First-principles data

crystal & symmetry & case & functional & remark & result \\
\hline
monoclinic HfO$_2$ & No. 14 & Ni incorporated on the Hf sublattice ($\mathrm{Ni_{Hf}}$) & HSE & less sure for a partly filled d or f shell; the host's gap may be too narrow; this method missed its lab check & double donor level (+2/+1) above E$_v$ 0.65 eV; double donor level (+2/+1) below E$_c$ 5.03 eV; transition level (+1/-1) above E$_v$ 1.03 eV; transition level (+1/-1) below E$_c$ 4.65 eV; double acceptor level (-1/-2) above E$_v$ 1.42 eV; double acceptor level (-1/-2) below E$_c$ 4.27 eV \\
ScAl$_7$N$_8$ & No. 8 & As interstitial defect ($\mathrm{As_{i}}$), chemically ordered alloy & G0W0 from r2SCAN + r2SCAN relaxation energies & a lower state may be missing; the host's gap may be too narrow; not converged with the cell's size; not checked against measurements & acceptor level (0/-1) above E$_v$ 3.80 eV \\
coplanar Cl_Se–V_Se defect pair in 2D 2H-WSe$_2$ (free-standing monolayer) & - & - & r2SCAN+rVV10 with spin–orbit coupling & such values missed their lab check & donor level (+1/0) above E$_v$ 0.39 eV; donor level (+1/0) below E$_c$ 1.02 eV; ε(+1/0) vs. vacuum -4.70 eV; acceptor level (0/-1) above E$_v$ 1.30 eV; acceptor level (0/-1) below E$_c$ 0.12 eV; ε(0/-1) vs. vacuum -3.79 eV \\
Hf on Mo's site in free-standing monolayer 2H-MoSe2 & - & - & dielectric-dependent range-separated hybrid r2SCAN & such values missed their lab check & donor level (+1/0) above E$_v$ 0.25 eV; donor level (+1/0) below E$_c$ 2.19 eV; ε(+1/0) vs. vacuum -5.74 eV; acceptor level (0/-1) above E$_v$ 1.02 eV; acceptor level (0/-1) below E$_c$ 1.42 eV; ε(0/-1) vs. vacuum -4.97 eV \\
fluorite CeO$_2$ & - & As incorporated on the Ce sublattice ($\mathrm{As_{Ce}}$) & HSE & r2SCAN misplaces the host's 4f levels; the host's gap may be too narrow; this method missed its lab check & donor level (+1/0) above E$_v$ 2.96 eV; donor level (+1/0) below E$_c$ 0.67 eV \\
Si2ON2 & Cmc21 & Pt on Si's site & r2SCAN with HSE06 band edges & spin-orbit coupling matters here, and is left out; less sure for a partly filled d or f shell; an unsure finite-size correction; the host's gap may be too narrow & triple acceptor level (-2/-3) above E$_v$ 4.51 eV; triple acceptor level (-2/-3) below E$_c$ 2.11 eV; transition level (-3/-4) above E$_v$ 5.71 eV; transition level (-3/-4) below E$_c$ 0.90 eV \\
MgO & Fm-3m & S on O's site, in its lowest form at each charge & HSE & not checked against measurements & donor level (+1/0) above E$_v$ 0.61 eV; pressure coefficient of the energy separation from the VBM up to the (+1/0) level 4 meV/GPa; ∂(E$_{CBM}$ − ε(+1/0))/∂P 60 meV/GPa \\
beta-Si3N4 & P63/m & C on N's site next to interstitial O, in its lowest form at each charge & HSE & its two charges lie on unlike sites or axes; not checked against measurements & donor level (+1/0) above E$_v$ 1.26 eV; pressure coefficient of the energy separation from the VBM up to the (+1/0) level -49 meV/GPa; ∂(E$_{CBM}$ − ε(+1/0))/∂P 63 meV/GPa \\
wurtzite AlN & P63mc & N on Al's site, in its lowest form at each charge & r²SCAN & not checked against measurements & donor level (+1/0) above E$_v$ 1.72 eV; pressure coefficient of the energy separation from the VBM up to the (+1/0) level 3 meV/GPa; ∂(E$_{CBM}$ − ε(+1/0))/∂P 39 meV/GPa \\
substitutional vanadium at the Hf site in free-standing monolayer 1T-HfS$_2$ & - & - & HSE & one charge is never the lowest in HSE06 (negative U); such values missed their lab check & double donor level (+2/+1) above E$_v$ 0.09 eV; double donor level (+2/+1) below E$_c$ 2.09 eV; ε(+2/+1) vs. vacuum -6.97 eV \\
4H-SiC & No. 186 & Bi incorporated on the C sublattice ($\mathrm{Bi_{C}}$), at the 2b Wyckoff position with 4 Si nearest neighbours, average distance 1.88 Å & r2SCAN with HSE06 band edges & spin-orbit coupling matters here, and is left out; the host's gap may be too narrow; this method missed its lab check & double donor level (+2/+1) above E$_v$ 0.35 eV; double donor level (+2/+1) below E$_c$ 2.79 eV; donor level (+1/0) above E$_v$ 2.90 eV; donor level (+1/0) below E$_c$ 0.24 eV \\
diamond cubic Si & Fd-3m & Au on Si's site next to interstitial F, net spin 0 μB at charge +2 and 1 μB at charge +1 & DD-r2SCAN & it has rearranged away from the named sites & double donor level (+2/+1) above E$_v$ 0.10 eV; double donor level (+2/+1) below E$_c$ 1.05 eV \\